At the PBEsol level, the band of the bend of SiH bonded to three Si (2 modes per cell) at the reacting site after the step GeH4(g) → GeH3* + H* (at two bonded surface atoms (bare Si and bare Si)) on H-terminated Si(110) (apart from the reaction site) (1.3 nm² cell) (remark: not checked against measurements; the product may have lower forms) shows an integrated IR absorption intensity per cell, polarised along the surface normal of 1.3 km/mol.
According to PBEsol, the band of the bend of OH bonded to Si (mixed with the motion of the slab's own bonds; Si-O stretch of OH bonded to Si; one mode per cell) at the reacting site after the step O-H* + SiH2I2 → O-SiH2I* + HI on a-SiO2 with 4.1 surface OH sites per nm² (1.5 nm² cell) (remark: not checked against measurements; one small patch, and a learned potential made the glass; the product may have lower forms; rough, from few k-points) has an IIR per cell (in-plane, x + y) of 47 km/mol.